DFT results

B3LYP-D4/C-PCM with no outer waters gives the aqueous [Hf(OH)$_4$(H$_2$O)$_2$] complex (distorted octahedral, singlet) an O–H bond length for the most positively charged H of 0.971 Å, a zero-point vibrational energy (ZPVE) of 253.5 kJ/mol and a CN(Hf) of 6.
r2SCAN+rVV10 predicts that the reaction [C5H4N]* + MoO2Cl2 → Cl* + [C5H4N]MoO2Cl* at a full inhibitor layer of pyridine (bound by pyridine → C5H4N* + H*; 3.8 per nm²) on clean C54-TiSi$_2$(001) surface (1.57 nm² cell) (remark: not checked against measurements; the slab has a lower form) has a ΔE$_{rxn}$ (separated reactants → adsorbed products) of -0.27 eV.
harmonic transition-state theory on rev-vdW-DF2 gives the reaction CH3CHC(O)CHCCHCHCH* + O* → CH3CHC(O)CHCCHCHC* + OH* on Ru(0001) (remark: this method missed its lab check on barriers) a 200 °C forward rate constant per site at unit coverages, log10(k/s⁻¹) of -1.0, a 300 °C forward rate constant per site at unit coverages, log10(k/s⁻¹) of 1.5, a 400 °C forward rate constant per site at unit coverages, log10(k/s⁻¹) of 3.3 and a log10 k$_b$ (s⁻¹ per site, unit coverages) at 300 °C of 4.6.
LAK on r2SCAN geometries predicts that an H atom (neighbours Ga at 1.69 Å (which has 3 O), Zn at 1.85 Å (3 O), Zn at 1.92 Å (3 O); nearest O at 2.55 and 2.73 Å) at an O vacancy holding one H (charge 0; as H on metal; the missing O was bonded to 1 Ga and 3 Zn; nearest metals Zn at 1.8 Å, Ga at 1.8 Å, Zn at 2.9 Å, Zn at 3.4 Å and Zn at 3.4 Å) in a-InGaZnO (In:Ga:Zn = 1:1:2) (remark: not checked against measurements; a learned potential made the glass; this form is never the stable one in HSE06) has an A$_{iso}$(¹H) of 3.5 MHz, a ¹H hyperfine interaction along the principal axis of weakest coupling of 2.3 MHz, a second-strongest principal hyperfine coupling to the hydrogen-1 nucleus of 2.6 MHz and a largest-magnitude principal value of the ¹H hyperfine tensor of 5.7 MHz.
r2SCAN on HSE06 geometries gives N on O's site next to Zn on Ga's site in InGaZnO4 [P2/m] (Ga and Zn ordered in rows, charge +1, spin 1/2, on the O site with 2 Ga and 2 Zn at a mean 1.99 Å, about Cs symmetry, nucleus: Zn with 4 O at 1.98 to 2.20 Å and 1 N at 2.20 Å, 2.2 Å from the atom with the most spin, mean of 2 alike) (remark: this charge is never the stable one) a ⁶⁷Zn quadrupolar coupling constant C$_Q$ of 20.5 MHz and a N↑ − N↓ in the atom's Voronoi cell of 0.033 electrons.
PBEsol ΔSCF on r2SCAN+rVV10 geometries predicts that an I atom (in H2HfI2N; bonded to Hf; one of 2 alike) of the adsorbed product of the step O-HfI3* + NH3 → O-HfI2(NH2)* + HI (earlier: HfI4 binds at O-H and loses I as HI) on SiO$_2$(101) (α-cristobalite, single SiOH: 4.9 nm⁻²) (coverage 0.61 per nm²) (remark: its lab check passed, but had no case like this; the product may have lower forms) has an E$_B$(I 3d5/2) (adsorbate-free surface E$_{vac}$ = 0, calibrated to one experimental line) of 625.35 eV.
rev-vdW-DF2//r2SCAN+rVV10 gives the NH$_2$ adsorption complex on Si$_{0.5}$Ge$_{0.5}$(100)-(2x1) at an chlorine coverage of one atom per dimer atom (coverage 0.82 per nm², intact) (remark: not checked against measurements; distant slab atoms move, so it may depend on the cell's size; one random arrangement of the alloy; at best metastable, as a reacted form is lower in r2SCAN+rVV10; a bond of the surface opens) an E$_{ad}$ (negative values indicate attraction to the surface) of -2.22 eV.
PBE0-D3(BJ)//ωB97X-D3(BJ) gives the gas-phase dissociative electron attachment e⁻ + GeMeI2 → GeI2⁻ + CH3 (remark: not checked against measurements) a thermochemical threshold E$_{th}$(0 K) of -0.43 eV.
rev-vdW-DF2 gives an ordered monolayer of the carboxylic acid C9H18O2 (R-COOH → RCOO* + ½ H2, R = octyl) on clean (100) facet of TiN (4.48 molecules per nm², 2 per cell) (remark: this kind of calculation missed its lab check) a monolayer height, measured from the uncoated surface's highest atom to the molecules' highest atom with H omitted of 10.9 Å.
HSE06 (partly with r2SCAN force constants) + T-matrix and Boltzmann transport predicts that a Zr substitutional on Mg ($\mathrm{Zr_{Mg}}$) in rock-salt magnesium oxide (charge +2, no free-carrier scattering) (remark: the same calculation in r2SCAN missed its lab check on dopants that give free carriers; the defect's scattering is probably a little low) has a defect concentration at which κ$_{latt}$(300 K) is 10% below its defect-free value of 2.4e+19 cm⁻³ and a defect concentration at which κ$_{latt}$(300 K) is 50% below its defect-free value of 3.9e+20 cm⁻³.
HSE06 on r2SCAN geometries gives a Zn atom (bonded to 4 O at 1.92 to 2.07 Å) (the 3rd highest in coupling of 3 such) in a-InGaZnO (In:Ga:Zn = 2:1:3) (defect-free, quenched sample 2) (remark: such values missed their lab check; a learned potential made the glass) a ⁶⁷Zn quadrupolar coupling constant C_Q of 16.3 MHz.
HSE06 gives a Mo interstitial defect ($\mathrm{Mo_{i}}$) in germanium-I (remark: a lower state may be missing; this method missed its lab check) a highest stable charge state of 1 e and a minimum stable charge q$_{min}$ of 0.00 e.
rev-vdW-DF2//r2SCAN+rVV10 predicts that the reaction MoCl5 → MoCl4* + Cl* at a full inhibitor layer of trichloro(propyl)silane (bound by Si(nPr)Cl3 → SiC3H7* + 3 Cl*; 1.3 per nm²) on bare W(110) surface (1.48 nm² cell) (remark: not checked against measurements; from a constrained structure, not a true saddle; the inhibitors move aside, over an unknown barrier) has a transition-state energy relative to the separated reactants of -5.13 eV and an E$_{TS}$(inhibited) − E$_{TS}$(uninhibited), each at its best site of 1.01 eV.
HSE06 on r2SCAN+rVV10 geometries gives wurtzite Al$_{0.75}$Sc$_{0.25}$N with 2.08% Ca and 2.08% Hf on the cation sublattice (stress-free, one quasi-random Al34Sc12HfCaN48 cell, uniform polarization reversal through the layered hexagonal structure) (remark: not checked against measurements) a switching barrier E$_b$ of 114.1 meV per formula unit.
DD-PBE0 on HSE06 geometries predicts that a Hf substitutional on Al ($\mathrm{Hf_{Al}}$) in sapphire (alumina) (charge 0, spin 1/2, about C3 symmetry, nucleus: Hf with 6 O at 2.02 to 2.17 Å, part of the defect and with the most spin) (remark: hardly checked against measurements for such a metal; the orbital term is left out, and may be large; the isotropic part lacks core polarization) has an isotropic hyperfine coupling constant of ¹⁷⁷Hf of 68.3 MHz and an axial part (A∥ − A$_{iso}$)/2 of the ¹⁷⁷Hf hyperfine tensor of 18.3 MHz.
B2GP-PLYP-D3(BJ)//ωB97X-D3(BJ) predicts that the gas-phase dissociative ionization e⁻ + CuI → Cu⁺ + I + 2 e⁻ (remark: not checked against measurements; includes a large, rough spin-orbit shift) has a thermochemical threshold E$_{th}$(0 K) of 10.59 eV.